Calculated properties

[RPBE//rev-vdW-DF2] formation of W((CH3)3CN)* and O* from WO((CH3)3CN)* on the (110) surface of tungsten (remark: the saddle has no imaginary mode on a rigid slab; the barrier may be too low, as DFT didn't follow the whole path): reaction barrier measured from the adsorbed reactant = 1.44 eV
[LAK on r2SCAN geometries] low-density amorphous structure of InGaZnO4 at 5.24 grams per cubic centimetre, H atom (neighbours Ga at 1.59 Å (which has 4 O); nearest O at 2.83 and 2.85 Å) at an O vacancy holding one H (charge 0; as H on metal; the missing O was bonded to 2 Ga and 1 Zn; nearest metals Ga at 1.8 Å, Ga at 2.0 Å, Zn at 2.3 Å, In at 3.4 Å and In at 3.9 Å) (remark: a learned potential made the glass; it may ionize in a larger cell; this form is never the stable one in HSE06): atomic s spin population ρs in the PAW sphere = 0.016 electrons